DFT results

BEEF-vdW on rescaled rev-vdW-DF2 geometries run on Br in place of one Mo atom 3.1 Å below the Si-terminated tetragonal MoSi2(112) surface, Br relaxes off the site (remark: the same calculation in rev-vdW-DF2 missed its lab check on pure metals; metastable, as a structure with a displaced host atom lies over 1 eV lower; reference state: metastable, as a structure with a displaced host atom lies lower) finished: energy change on moving the impurity to this site from an equivalent site 5.0 Å below the surface = -1.17 eV
r2SCAN+rVV10 run on wurtzite Al0.67Sc0.33N(0001) thin-film capacitor with its top and bottom Mo(110) electrodes shorted together, 8 cation planes thick, ordered alloy with zigzag chains of the rarer cation, bcc Mo strained to fit the film, abrupt single-domain model, with 1 N added for each outermost cation at its top interface, polarized away from the top interface, planes counted from the interface that the polarization points away from (remark: not checked against measurements; an electrode reconstructed) finished: out-of-plane polar cation–anion displacement δz in cation plane 7 = 0.47 Å, out-of-plane polar cation–anion displacement δz in cation plane 8 = 0.51 Å
harmonic transition-state theory on optB88-vdW//rev-vdW-DF2 run on elementary step SiF3* → SiF2* + F* at the Ni/Si-terminated (111) surface of NiSi (remark: the same calculation in rev-vdW-DF2 missed its lab check on barriers) finished: log10 of the forward rate coefficient in s⁻¹ at 200 °C = 5.1, log10 of the forward rate coefficient in s⁻¹ at 300 °C = 6.3, log10 of the forward rate coefficient in s⁻¹ at 400 °C = 7.2, base-10 logarithm of the per-site reverse rate constant in s⁻¹ at 300 °C and unit coverages = 4.4
PBEsol run on Mo at the (20-21)[1-210] symmetric tilt grain boundary in hcp Ru, one solute atom per 0.72 nm² (remark: the same calculation in r2SCAN missed its lab check) finished: solute binding energy at the most stable site relative to a substitutional site in bulk Ru, negative if bound = -0.22 eV
transition-state theory on r2SCAN+rVV10 run on hydroxylated ZrO2(-111) in the monoclinic phase, with 4.5 bridging OH/nm², reaction O-H* + Mo(NtBu)2(NMe2)2 → O-Mo(NtBu)(NHtBu)(NMe2)2* (Mo(NtBu)2(NMe2)2 = bis(tert-butylimido)bis(dimethylamido)molybdenum), surface cell area 1.33 nm², p = 10 Pa (remark: this method missed its lab check on sticking probabilities; includes a rearrangement of the surface; the product can fall back, so it assumes a further step that takes 1 s; the product is barely a minimum) finished: log10 of net reaction events per site per second at 150 °C, disregarding competing reactions = -4.1, log10 of net reaction events per site per second at 250 °C, disregarding competing reactions = -3.9, log10 of net reaction events per site per second at 350 °C, disregarding competing reactions = -6.5, log10 of net reaction events per site per second at 450 °C, disregarding competing reactions = -8.5
RPBE run on 2H-tungsten diselenide [P63/mmc], Ta at the W position next to N at the Se position, 2H polytype, at the measured lattice, charge -1, Cs symmetry, local vibrational mode: the 2nd highest of 4 finished: harmonic vibrational frequency = 566 cm⁻¹
RPBE//rev-vdW-DF2 run on Pt(CH3)3 dissociation into Pt(CH3)2 and CH3 on the Si-terminated (011) surface of PtSi (lattice axes b < a < c) (remark: no saddle was found on the path; the top lies below the separated reactants or products) finished: Ea along the proposed path (from the adsorbed reactant) = -0.01 eV
PBEsol run on β-Si3N4(0001) with 6.0 NH2/nm² and 6.0 NH/nm², band of the antisymmetric N-H stretch of hydrogen-bonded NH2 bonded to Si (one mode per cell) at the reacting site before the step N-MoCl4* + NH3 → N-MoCl3(NH2)* + HCl (earlier: MoCl5 binds at N-H and loses Cl as HCl; one surface proton had also moved), A_cell = 1.5 nm² finished: avg. bond length (stretching bonds) = 1.028 Å